According to r2SCAN, Ag substituting for Sn in cubic BaSnO3 in Pm-3m (1 in 7) has a unit-cell edge length a of 4.135 angstrom, an average distance from the impurity site to the 6 nearest atoms of 2.105 angstrom and a ΔV/V (per-atom volumes) of 0.242 %. At the PBEsol level, Co4AgAl5 in P4/mmm shows a unit-cell edge length a of 2.815 angstrom and a unit cell dimension c of 15.38 angstrom. According to HSE06, Bi substituting for P in zinc-blende GaP in F-43m (3.7% Bi) has a unit-cell edge length a of 5.496 angstrom, an average distance from the impurity site to the 4 nearest atoms of 2.594 angstrom and a ΔV/V (per-atom volumes) of 1.734 %. At the r2SCAN level, N-site P in SrCa2N2 in P-3m1 (1 out of 12) shows a unit-cell edge length a of 4.025 angstrom, a unit cell dimension c of 6.860 angstrom, an average distance from the impurity site to the 7 nearest atoms of 2.933 angstrom and a ΔV/V (per-atom volumes) of 4.318 %.